When BaPdS2 (Cmcm) is calculated with HSE06+D3, the E<sub>f</sub> is -1.47 eV atom⁻¹.

We ran r2SCAN on SnZrGe (Cmcm, orthorhombic) and found that its E<sub>f</sub> is -0.48 eV atom⁻¹.